formula & symmetry & method & calculated minimum direct band gap with spin-orbit coupling [eV] \\
\hline
Rb₃IO₅ & Cmcm, orthorhombic & r2SCAN meta-GGA & 2.71 \\
TlBeF₃ & Pnma, orthorhombic & r2SCAN meta-GGA & 4.89 \\